Si(100)-(2×1), with one H on each dimer atom, then modified (added HF: 3.4 per nm²), recoil ejection of SiF3 from the surface, kick along the outward normal to the group SiF3 as a whole, which has 1 Si-Si bond to the surface and whose Si lies 1.08 Å below the highest atom, 1.18 nm² cell at 0 K / r2SCAN / length of its Si-Si bond to the surface (before the kick) 2.33 Å / mean Si-F bond length within the group (before the kick) 1.59 Å / sum of Bader charges over the group's atoms prior to recoil -0.36 e
H-terminated Si0.5Ge0.5(100)-(2×1) (one H per dimer atom) after addition of 1.6 HF per nm², recoil ejection of SiF2 from the surface, kick along the outward normal to the group SiF2 as a whole, which has 1 Si-Si and 1 Si-Ge bonds to the surface and whose Si lies 1.45 Å below the highest atom, 1.22 nm² cell at 0 K / r2SCAN / length of its Si-Si bond to the surface (before the kick) 2.34 Å / d(Si–Ge) for the bond to the surface before the kick 2.37 angstrom / mean Si-F bond length within the group (before the kick) 1.60 Å / sum of Bader charges over the group's atoms prior to recoil -0.08 e